Simulation summary

Task: estimate the r2SCAN+rVV10 result for La2ThSnS6 (space group P21/m).
Answer: density 5.55 g/cm³, energy above competing phases 114 meV/atom and cohesive energy 5.67 eV/atom

Q: What does optB86b-vdW give for POI3 (space group #160)?
A: The density is 3.88 g/cm³ and the energy above competing phases is 154 meV/atom.

Task: estimate the DFT (r2SCAN) result for Y4Ir7Ga6 (space group #229) (ISPIN = 1).
Answer: density 12.02 g/cm³, cohesive energy 5.74 eV/atom and states at Fermi level 0.46 per eV per atom

Task: estimate the DFT (r2SCAN) result for perovskite KTO.
Answer: density 7.01 g/cm³, energy above competing phases -87 meV/atom and cohesive energy 6.37 eV/atom
In the lab, it shows a density of 7.012 g/cm³ (cubic perovskite).